[DD-PBE0 on HSE06 geometries] hexagonal gallium mononitride, Al dopant on a Ga site neighboring a Fe dopant on a Ga site, charge 0, spin 5/2, about C1 symmetry, nucleus: N with 3 Ga at 1.95 Å and 1 Fe at 1.97 Å, 1.97 Å from the atom with the most spin: ¹⁴N isotropic hyperfine coupling constant = 5.01 MHz, ¹⁴N dipolar HFCC A_dip (A∥ = A_iso + 2A_dip) = 0.98 MHz, ¹⁴N quadrupole coupling constant e²qQ/h = -0.73 MHz, local spin population from Voronoi analysis = 0.174 electrons
[PBEsol on HSE06 geometries] wurtzite aluminium nitride (space group No. 186), Ga dopant on an Al site neighboring a N self-interstitial, charge +1, spin 1, about Cs symmetry, nucleus: N with 4 Al at 1.84 to 1.91 Å, 3.63 Å from the atom with the most spin, mean of 2 alike: ¹⁴N isotropic hyperfine coupling constant = 3.02 MHz, ¹⁴N dipolar HFCC A_dip (A∥ = A_iso + 2A_dip) = 0.94 MHz, ¹⁴N quadrupole coupling constant e²qQ/h = -0.44 MHz, local spin population from Voronoi analysis = 0.033 electrons
[r²SCAN on HSE06 geometries] zinc-blende boron nitride, Mg dopant on a B site neighboring H in an interstitial position, charge -1, spin 1/2, about C3v symmetry, nucleus: N with 3 B at 1.50 to 1.51 Å and 1 Mg at 1.85 Å, 2.0 Å from the atom with the most spin, mean of 3 alike (remark: this charge is never the stable one; in a test radical the isotropic part was over 25% off the all-electron value): ¹⁴N isotropic hyperfine coupling constant = 15.8 MHz, ¹⁴N dipolar HFCC A_dip (A∥ = A_iso + 2A_dip) = 3.11 MHz